Simulation summary

| Compound | Symmetry | Theory | Remark | Formation energy referenced to the C2/m phases of NbTi₃O₈ and NbTa₃O₈ [meV/atom] |
|---|---|---|---|---|
| NbO₈TaTi₂ | No. 12 | GGA-PBEsol | doubtful: the cell and its end members may not have kept one structure | -20.30 |
| NbO₈Ta₂Ti | No. 2 | GGA-PBEsol | doubtful: the cell and its end members may not have kept one structure | -14.40 |